With r²SCAN, from the optical spectrum, we obtain for AlGe3Li2 in #115 an ωp,intra of 4.02 eV.
Calculations on LiMgNiBe3 in R3m with r2SCAN yield a mass per unit volume of 2.91 g/cm^3, a signed distance to the hull of all other phases (positive above) of 142 meV/atom, an E_coh of 3.30 eV atom⁻¹ and a density of states at the Fermi level of 0.40 per eV per atom.
With harmonic phonons (r²SCAN+U, with PBE+U's Born charges), we obtain for layered lithium iron dioxide in #166 a lowest ω_opt(Γ) (r2SCAN+U, < 0 if imaginary) of 214 cm^-1, a highest Γ-point phonon frequency without LO-TO splitting (r2SCAN+U) of 564 cm^-1, a lowest phonon frequency at cell-doubling wave vectors (r2SCAN+U, negative if imaginary) of 81 cm^-1, a lowest phonon frequency ω_min in r2SCAN+U (negative if imaginary, otherwise set to 0) of 0 cm^-1, a highest r2SCAN+U phonon frequency of 632 cm^-1 and a ⟨ωph⟩ (r2SCAN+U) of 354 cm^-1.
With r2SCAN, we obtain for NbO3Sr in #127 a magnetic moment of 0.00 μ_B/atom.
With Boltzmann equation in PET-MAD, on a structure that the potential relaxed and DFT didn't, we obtain for beta-niobium(V) oxynitride (temperature: 300, grain: 20) a ratio of coherences' conductivity κC to total lattice thermal conductivity at 300 K (Boltzmann equation, machine-learned force field) of 2 %, a 4ph share of the total scattering rate of heat-carrying phonons at 300 K (phonon BTE with an ML potential) of 2 %, a mean free path above which phonons carry half of the heat at 300 K (Boltzmann transport, machine-learned potential) of 47.7 nm and an orientationally averaged lattice thermal conductivity κ_lat with grain-boundary scattering (d = 20 nm, T = 300 K, ML potential, BTE) of 7.12 W/(m·K).
Calculations on Hg3BO3 in R-3 with PBEsol yield a theoretical bandgap energy of 1.45 eV.
Calculations on Cl3K2Na in #164 with HSE06 yield a theoretical Eg (direct) of 6.52 eV.
With HSE06, we obtain for Br6Cs3I3Sb2 in #156 a theoretical bandgap energy of 2.17 eV.
Calculations on Bi2Ge2Sb2Se3 in #164 with r²SCAN+D4 yield a cell volume per atom of 29.5 A^3/atom.
Calculations on ordered Na0.5Li0.5SiC2 in #156 with r2SCAN yield a cell volume per atom of 16.6 A^3/atom.
Calculations on rubidium dibromoiodate in #62 with r²SCAN+rVV10 with independent particles and HSE06's gap, at 589 nm yield an optical birefringence at λ = 589 nm (provided ħω is below the direct bandgap) of 0.928 and a refractive index at 589 nm (for photon energies below the direct gap) of 2.29.
Calculations on LiMnP in #166 with r2SCAN yield a magnetic moment of 0.00 μ_B/atom.
Calculations on LiZn2 in #63 with r2SCAN yield a formation energy per atom of -0.19 eV atom⁻¹.
Calculations on AlBBe in #216 with r²SCAN+rVV10 yield a magnetic moment of 0.00 μ_B/atom.
Calculations on NiSiTa in #189 with r2SCAN yield a cell volume per atom of 13.3 A^3/atom.
With LDA, we obtain for Hf5SbTe4 in #38 a cell volume per atom of 22.3 A^3/atom.
Calculations on AlSiYb in #109 with r2SCAN yield a lowest principal value of ρe-ph at 300 K from the r2SCAN functional of 23.84 μΩ·cm, a resistivity anisotropy ρ_max/ρ_min (r2SCAN) of 1.13, a phonon contribution to the electrical resistivity at 77 K (Ziman formula) of 4.34 μΩ·cm, a phonon-limited (1/ρ)(dρ/dT) at T = 300 K from r2SCAN of 0.364 % per K, an electron transport lifetime τtr at 300 K (Drude model, r2SCAN) of 17.9 fs and a plasma energy ħω_p (r2SCAN) of 3.26 eV.
Calculations on AgCr2O8Y in #82 with r2SCAN yield a cell volume per atom of 12.0 A^3/atom.
With HSE06, we obtain for AgBaCu3Se3 in #63 a theoretical bandgap energy of 1.34 eV.
Calculations on tetragonal barium dioxide in #139 with an independent-particle absorption spectrum (r²SCAN+rVV10, shifted to HSE06's gap) yield a refractive-index anisotropy at 589 nm of 0.144, a RI at 589 nm of 1.85 and a theoretical optical absorption edge minus bandgap of 1.53 eV. Measurements on BaO2 (I4/mmm) find a refractive index of 1.85 (at 589 nm, greatest principal value).
With r2SCAN, we obtain for Rb3TbF6 in R3 an ion-clamped dielectric constant of 1.98, a lowest Γ-point optical vibrational wavenumber of 51 cm^-1, a highest phonon frequency at Γ with the non-analytical term correction of 467 cm^-1 and a mean polar phonon frequency of 85 cm^-1.
With r2SCAN, we obtain for sodium hexafluoroarsenate(V) in #225 an ion-clamped dielectric constant of 1.70, a lowest Γ-point optical vibrational wavenumber of 8 cm^-1 and a highest phonon frequency at Γ with the non-analytical term correction of 734 cm^-1.
Calculations on MgPd2Sn in #139 with r2SCAN yield a magnetic moment of 0.00 μ_B/atom.
Calculations on palladium(IV) oxide in #166 with PBE yield a cell volume per atom of 14.2 A^3/atom.